DFT results

[DFT (LDA)] BaCaCd2Ag2 [P-3m1]: mean atomic volume = 25 Å3/atom
[DFT-r2SCAN] ScNiRhSi2 [I-4m2]: mean atomic volume = 15 Å3/atom